First-principles data

formula & space group & case & theory & remark & ionization potential (IP) [eV] \\
\hline
YAgSe₂ & P4̄2₁m, #113 & (110) facet, outermost layer a half layer of Ag, subsurface Se, from the bulk band edges & HSE06 & - & 5.87 \\
AgBS₂ & I4̄2d, #122 & (103) facet, outermost layer S, subsurface B, from the bulk band edges & r2SCAN & - & 6.18 \\
CaNbF₆ & C2/m, #12 & (100) facet, outermost layer F, subsurface CaNbF₄, from the bulk band edges & r2SCAN & - & 4.60 \\
α-B₆O & - & (0001) facet, outermost layer 3 B, subsurface 3 B, from the bulk band edges & HSE06 & - & 7.81 \\
α-FeSO4 & Cmcm & (001) surface, ending in half a plane of Fe over O, from the bulk band edges & r2SCAN+U & - & 5.34 \\
V₃O₆(AsO₄) & P4̄m2, #115 & (001) facet, outermost layer 5 O, subsurface V, from the bulk band edges & r2SCAN+rVV10 & - & 7.94 \\
Sr2CaIrO6 & P21/c & (10-1) surface, ending in O over O and O, from the bulk band edges & r2SCAN & - & 5.39 \\
VSbO₄ & I4₁md, #109 & (110) facet, outermost layer 2 O, subsurface VSb, from the bulk band edges & HSE06 & - & 7.43 \\
half-Heusler TbNiSb & - & (100) facet, outermost layer Ni, subsurface TbSb, from the bulk band edges & r2SCAN & 4f levels left out & 3.88 \\
BiNbO4 & P-1 & (010) surface, ending in 2 O over Bi, from the bulk band edges & HSE06 & - & 6.36 \\
CuFe₂InSe₄ & I4̄2m, #121 & (112) facet, outermost layer CuFe₂In, subsurface Se, from the bulk band edges & HSE06 & - & 5.19 \\
HfS₂ & P2₁/m, #11 & (101) facet, outermost layer S, subsurface S and Hf, from the bulk band edges & HSE06 & - & 6.99 \\
Mg₂Ga₂Se₅ & P3̄m1, #164 & (0001) facet, outermost layer Se, subsurface Ga, from the bulk band edges & HSE06 & - & 5.53 \\
AgTa₂F₁₂ & P1̄, #2 & (101) facet, outermost layer 2 F, subsurface F, from the bulk band edges & r2SCAN+rVV10 & - & 9.35 \\
Lu₂MoO₆ & I4̄2m, #121 & (103) facet, outermost layer O, subsurface O and Lu, from the bulk band edges & HSE06 & - & 8.38 \\
AgBiF₄ & P4/mmm, #123 & (100) facet, outermost layer a half layer of BiF₂, subsurface AgF₂, from the bulk band edges & r2SCAN & - & 5.40 \\
K₂SrCu(NO₂)₆ & Fmmm, #69 & (001) facet, outermost layer 2 O, subsurface SrCuN₄O₄, from the bulk band edges & HSE06 & - & 6.56 \\
Y₅Ir₂O₁₂ & C2/m, #12 & (100) facet, outermost layer 2 Y, subsurface 2 O, from the bulk band edges & r2SCAN & - & 2.84 \\
ordered Ga₀.₂₅Al₀.₇₅As & P4̄3m, #215 & (100) facet, outermost layer Al (out of GaAl), subsurface 2 As, from the bulk band edges & HSE06 & - & 5.62 \\
GeNTe & C2/m, #12 & (111̄) facet, outermost layer Te, subsurface Ge, from the bulk band edges & HSE06 & - & 4.57 \\
jeppeite (K₂Ti₆O₁₃) & C2/m, #12 & (100) facet, outermost layer a half layer of O, subsurface K, from the bulk band edges & HSE06 & - & 6.94 \\
BaCa₂Se₃ & P3̄m1, #164 & (101̄1) facet, outermost layer a half layer of Ba, subsurface Se, from the bulk band edges & r2SCAN+rVV10 & - & 4.21 \\
ordered Mg₀.₅Zn₀.₅SnAs₂ & I4̄, #82 & (001) facet, outermost layer a half layer of As, subsurface MgSn, from the bulk band edges & HSE06 & - & 5.39 \\
BaLa₂ZnO₅ & I4/mcm, #140 & (102) facet, outermost layer La, subsurface O, from the bulk band edges & r2SCAN & - & 4.10 \\